DFT results

We ran DFT-r2SCAN on an O atom (bonded to 1 In, 1 Ga and 1 Zn; 2.68 Å from the defect) at interstitial H (charge -1; as a hydroxyl; nearest metals Ga at 2.4 Å, Zn at 2.6 Å, In at 2.6 Å, Ga at 3.0 Å and Ga at 3.1 Å) in a-InGaZnO4 at a low density of 4.75 g/cm³ (remark: not checked against measurements; a learned potential made the glass; metals trap two of the electrons, and in HSE06 such forms are almost never as stable as charge +1; includes a lasting rearrangement of the glass; without the cell's charged background, about 0.2 eV higher per unit of positive charge; with the core hole its sign may differ) and found that its initial-state chemical shift of the O 1s binding energy from its mean in the defect-free film is -0.47 eV and its O 1s binding energy shift without final-state effects, relative to the same atom in the absence of the defect is 0.14 eV.